Crystal	Symmetry	System	Method	Remark	Result
L12 TiPt3	Pm-3m	Sn substituting for Ti, 12.5% Sn	r2SCAN	-	density of states within about 0.4 eV of the Fermi energy 0.597 states/eV per atom
A15 Mo₃Ge	-	Au atom occupying a Mo lattice site, substituted fraction x = 1/24	mBEEF	doubtful: it includes the strain energy of another functional's geometry	substitutional energy 2.5 eV
Ni₆CuGe	P6̄m2, #187	neutral Ni-site vacancy (site 2 of 2), supercell of 24 atoms	PBEsol	-	mean radial shift ⟨Δr⟩ of the defect's first neighbours (negative if inward) -0.025 Å; displacement d_max of the most displaced host atom 0.056 Å
Hf₃Mn₂Fe	P4/mmm, #123	(101) facet, 11.8 Å thick film	HSE06	doubtful	work function φ 3.1 eV
SrAgBi	F4̄3m, #216	(110) facet, 5.0 Å thick film	HSE06	-	calculated VBM–CBM gap 0.8 eV
L21 ZrCo₂Al	-	(110) facet, 6.4 Å thick film	LDA	-	net magnetization 0.0 μ_B/atom
NbW2Mo4	I4mm	(100) surface, 4.7 Å film	PBEsol	-	work function φ 4.0 eV
La₂ZnO₂	I4/mmm, #139	neutral La self-interstitial, 25-atom supercell, referenced to the pure elements	MACE-MPA-0 (machine-learned potential)	-	formation energy 3.0 eV
Sr₂BiF₂	I4/mmm, #139	(101) facet, 11.6 Å thick film	r2SCAN	-	work function φ 1.8 eV
HfNb₂Si₂	P4/mbm, #127	-	r2SCAN	-	density of states within about 0.2 eV of the Fermi energy 0.199 states/eV per atom
MgMoN2	P63/mmc	Sn substituting for Mo, 1 in 8	PET-MAD-S 1.6+D3(BJ) (machine-learned potential)	-	substitutional energy 5.4 eV
Au₃Ag	P6₃/mmc, #194	neutral Au-site vacancy, supercell of 24 atoms, under silver-rich conditions	SCAN	doubtful: it includes the strain energy of another functional's geometry	formation energy 0.8 eV